First-principles data

r2SCAN meta-GGA gives the (-112) surface of Hf3ZrO8 in P-1 a surface energy per unit area of 1.44 J m⁻².